First-principles data

Q: What does r2SCAN+rVV10 give for one K adatom on free-standing 1L 1H-MoS2 with one substitutional Nb (Nb_Mo) (remark: not checked against measurements)?
A: The barrier to pass through the sheet from where it lands is 11.97 eV.

Q: What does r2SCAN+rVV10 give for one Rh atom on free-standing graphene with a six-atom hole (one ring) whose 6 rim atoms each carry one F (remark: not checked against measurements; a trap on the path costs more to leave)?
A: The barrier to pass through the sheet from where it lands is 1.58 eV.

Task: estimate the RPBE on r2SCAN+rVV10 geometries result for Co single atom on pristine 1T-phase PtS2 monolayer, free-standing (remark: not checked against measurements; a trap on the path costs more to leave).
Answer: barrier to pass through the sheet from where it lands 1.69 eV

Q: What does RPBE on r2SCAN+rVV10 geometries give for free-standing h-BN monolayer with one B vacancy and one Au adatom, at 4% biaxial tensile strain (remark: not checked against measurements; assumes that the spin changes freely; leaving the opening costs more)?
A: The barrier to pass through the sheet from where it lands is 0.63 eV.